a-ZrO2 with a crystalline Zr3WN4 metal gate, interfacial oxygen 2 nm⁻²
functional: DFT-r2SCAN
remark: a learned potential made the glass
vacuum work function of the separated metal slab: 4.823 eV
W_sep (unrelaxed): 4.196 J/m²

a-Al2O3 with a largely disordered Lu3Zn metal gate
functional: DFT-r2SCAN
remark: a learned potential made the glass
vacuum work function of the separated metal slab: 3.105 eV
W_sep (unrelaxed): 4.257 J/m²

a-Al2O3 with a largely disordered Mg3Nb metal gate, interfacial oxygen 4.5 nm⁻²
functional: DFT-r2SCAN
remark: a learned potential made the glass
vacuum work function of the separated metal slab: 3.588 eV